DFT results

Compound & Method & K0 [GPa] & experiment \\
\hline
monoclinic Cu2GeS3 & MS2 & 81 & - \\
2H-SnS2 & DFT-LDA & 38 & bulk modulus = 29 GPa (berndtite, single crystal, isothermal, linear P-V fit to 5 GPa, static compression) \\